Calculated properties

compound; symmetry; case; functional; remark; result
ZrTiTaGe2 (zirconium titanium tantalum germanide); Cmmm; -; MS2; -; density of states within about 0.4 eV of the Fermi level 0.504 states/eV per atom
CrMnRh6 intermetallic; P-6m2; neutral boron interstitial, 24-atom cell; DFT-PBEsol; doubtful; "density of states within about 0.4 eV of the Fermi level 1.116 states/eV per atom; spin polarisation near the Fermi level 17.19 %; net spin moment of the cell 6.479 μB; largest spin moment on one atom 2.713 μB"
VNbO4 (vanadium niobium oxide); I-4m2; tin atom occupying a niobium lattice site, 20% Sn; optB88-vdW; -; "density of states within about 0.4 eV of the Fermi level 0.474 states/eV per atom; spin polarisation near the Fermi level 91.47 %; net spin moment of the cell 8.99 μB; largest spin moment on one atom 1.732 μB"
Ti2W5 intermetallic; R-3m; tantalum atom occupying a tungsten lattice site (next to 6 Ti and 8 W), 20% Ta; MS-B86bl; -; density of states within about 0.4 eV of the Fermi level 0.975 states/eV per atom
LaScAu4In2; R-3m; -; r²SCAN+SOC; -; density of states within about 0.4 eV of the Fermi level 0.423 states/eV per atom
Y3PSbAs; C2/m; -; DFT (LDA); -; density of states within about 0.4 eV of the Fermi level 0.159 states/eV per atom
TaNi14Ga intermetallic; P4/mmm; neutral nickel vacancy defect (site 2 of 5), 32-atom cell; r²SCAN+rVV10; -; "density of states within about 0.4 eV of the Fermi level 0.895 states/eV per atom; spin polarisation near the Fermi level -63.56 %; net spin moment of the cell 12.97 μB; largest spin moment on one atom 0.976 μB"
6R-TaS2; R3m; Na substituting for Ta (site 2 of 2), 1 in 8; TM; -; density of states within about 0.4 eV of the Fermi level 0.482 states/eV per atom